Simulation summary

compound, space group, method, minimum optical phonon frequency ω_min at the Γ point (imaginary modes negative) [cm^-1]
K2ZnCl2Br2, "I4/mmm, No. 139", PET-OMat-S (machine-learned potential), 42.64